Computed values

Ge2SiC(11-20) surface (space group P3m1, no. 156), 7.2 Å thick by PBE+D3(BJ) => calculated band gap 0.21 eV
O1-cobalt dioxide (space group P-3m1, no. 164), isolated sheet, 4 layers thick by LDA => work function 7.94 eV
Ag5NiSn2 (space group Pmm2, no. 25), Ge(Sn) (site 2 of 2), doped with 25% germanium by LDA => density of states within about 0.4 eV of the Fermi level 0.320 states/eV per atom
FeIrMn2 (space group Fm-3m, no. 225), neutral V(Ir), supercell of 32 atoms by LAK => density of states within about 0.4 eV of the Fermi level 1.049 states/eV per atom, spin polarisation near the Fermi level -21.27 %, net spin moment of the cell 81.29 μB, largest spin moment on one atom 3.498 μB
hexagonal close-packed lead(0001) surface, 14.6 Å thick by LDA => density of states within about 0.2 eV of the Fermi level 0.655 states/eV per atom
AuCuSn2 (space group Pnnm, no. 58) by rev-vdW-DF2 => density of states within about 0.2 eV of the Fermi level 0.321 states/eV per atom
Sr2TiMnO6 (space group I4/m), neutral Ti vacancy, 40-atom cell by LDA => net spin moment of the cell 8 μB, largest spin moment on one atom 1.665 μB
Ni3Cu2(110) surface (space group I4/mmm, no. 139), 5.2 Å thick by PBEsol => mean distance to the nearest neighbour 2.427 Å, distance between the film's outermost nuclei 3.512 Å, shortest distance between two atoms 2.390 Å